{"formula": "interstitial Ge near the interface of HfO2/SiO2 on Si0.75Ge0.25(001) strained to Si", "case": "7.0 Å into the Si0.75Ge0.25 from interface 4, the lower (001) face of Si0.75Ge0.25 against SiO2, bonded to 2 Ge + 4 Si at charge +2, bonded to 3 Si at charge -2", "xc": "r²SCAN", "remark": "one site in one model; the same calculation in HSE06 missed its lab check", "E(+2/0) − EV, with EV of Si₀.₇₅Ge₀.₂₅ [eV]": 0.14}
{"formula": "Ge(100)-p(2×2) + 12.5 I/nm², adsorbed on the bare buckled-dimer surface", "case": "removal of one surface atom as GeI(g), 1.28 nm² cell", "xc": "RPBE//r²SCAN+rVV10", "remark": "not checked against measurements; a lower structure may exist; a rebuilt layer, which a real surface needn't reach; an upper bound; may include the layer's own relaxation", "minimum removal energy over the sites sampled, any ligands coming from the surface [eV]": 1.20}
{"formula": "reaction AlH(iPr-amd)* → AlH* + iPr-amd* on Al-terminated NiAl(100)", "case": "iPr-amd: N,N'-diisopropylacetamidinate", "xc": "rev-vdW-DF2", "remark": "this method puts whole depositions too far uphill", "ΔE_rxn (species adsorbed separately) [eV]": -0.34}
{"formula": "2O_Se (adjacent sites, opposite Se planes) in freestanding 1L 2H-MoSe₂", "xc": "HSE", "remark": "the defect holds the carrier little better than the perfect sheet does; such values missed their lab check", "(-/0) level relative to the valence band maximum [eV]": 2.10, "(-/0) level's depth below the conduction band minimum [eV]": -0.12, "ε(0/-1) vs. vacuum [eV]": -3.62}
{"formula": "HfF4(-111)", "case": "reaction HfCl3* + F* + HCl(g) → HfCl4* + HF(g) at a top Hf atom (originally bonded to 6 F), 1.78 nm² cell", "xc": "ωB97M-V//r²SCAN+rVV10", "remark": "not checked against measurements; a state may be metastable", "ΔE_rxn for the ligand-uptake step [eV]": 0.76}
{"formula": "polar Pca2₁ ZrO₂ with cation-site Ta and anion-site N fractions of 6.25% and 3.12% respectively", "case": "stress-free, one quasi-random Zr30Ta2O62N2 cell, uniform polarization reversal with oxygen crossing the cation planes, through Pbcm", "xc": "r²SCAN+rVV10", "average volume per cation in the transition-state structure [Å³]": 33.03, "calculated E_gap (at the transition state) [eV]": 3.9}
{"formula": "polar orthorhombic Hf₀.₅Zr₀.₅O₂(001) thin film (space group Pca2_1) with silicon-terminated CoSi₂(001) top and bottom electrodes shorted together", "case": "12 cation planes thick, ordered alloy, fluorite-type CoSi2 strained to fit the film, abrupt single-domain model, polarization counted from cubic fluorite", "xc": "RPBE on r²SCAN+rVV10 geometries", "remark": "the same calculation in r2SCAN+rVV10 missed its lab check; the electrode is strained by up to 5.1%; includes any change in the interface's bonding", "n-type Schottky barrier for P away from the electrode relative to P toward it [eV]": -0.02}
{"formula": "an adlayer of atomic Al on Al/Cu-terminated θ-CuAl2(101)", "case": "1.41 nm² cell", "xc": "optB88-vdW//rev-vdW-DF2", "remark": "not checked against measurements", "ΔEf per adsorbate at 0.7 nm^-2 vs. Al(s), mean [eV]": 0.02, "ΔEf per adsorbate at 2.1 nm^-2 vs. Al(s), mean [eV]": -0.10, "ΔEf per adsorbate at 4.3 nm^-2 vs. Al(s), mean [eV]": -0.12, "ΔEf per adsorbate at 12.8 nm^-2 vs. Al(s), mean [eV]": -0.09, "ΔEf per adsorbate at 14.9 nm^-2 vs. Al(s), mean [eV]": -0.05}
{"formula": "argutite (germanium dioxide)", "case": "Fe_Ge center, charge 0, spin 1, about D2h symmetry, nucleus: O with 1 Fe at 1.88 Å and 2 Ge at 1.89 Å, 1.88 Å from the atom with the most spin, mean of 2 alike", "xc": "PBEsol on HSE06 geometries", "¹⁷O isotropic hyperfine coupling constant [MHz]": 0.59, "A_dip(¹⁷O) (A∥ = A_iso + 2A_dip) [MHz]": -4.34, "nuclear quadrupole coupling constant of ¹⁷O [MHz]": 7.72, "local spin population from Voronoi analysis [electrons]": 0.045}
{"formula": "HfZrO₄ (HZO)", "sg": "P2₁", "case": "Au_Hf center, an ordered alloy", "xc": "r²SCAN with HSE06 band edges", "highest stable charge state [e]": 1, "minimum stable charge state [e]": -3}
{"formula": "OH-terminated α-cristobalite SiO₂(101) with 4.9 single Si-OH groups per nm²", "case": "band of the O-H stretch of weakly hydrogen-bonded OH bonded to Si (one mode per cell) at the reacting site before the step O-SiMe3* + GaMe3 → O-GaMe2* + SiMe4 (earlier: SiMe3(NMe2) binds at O-H and loses NMe2 as HNMe2), 1.6 nm² cell", "xc": "r²SCAN+rVV10", "remark": "such values missed their lab check in r2SCAN+rVV10; rough for a hydrogen-bonded group", "band position with Morse anharmonic correction [cm-1]": 3565}
{"formula": "interstitial-type O defect near the boundary of non-crystalline HfO₂ on non-crystalline In₂O₃", "case": "2.9 Å into the amorphous In2O3 from interface 2, bonded to 1 Hf + 2 In at charge +1, bonded to 4 In at charge -2", "xc": "r²SCAN", "remark": "one site in one model; the glass itself may hold the carrier; the defect moves or rebonds away from this site; the same calculation in HSE06 missed its lab check", "thermodynamic charge-state transition energy (+2/0) measured from the valence band top of amorphous In₂O₃ [eV]": 0.52}